Q: What does HSE12s give for SrCa3Ge4 in Cm?
A: The volume is 26.0 Å³ per atom.

Task: estimate the r²SCAN+SOC result for LuGeS in P4/nmm.
Answer: volume 19.6 Å³ per atom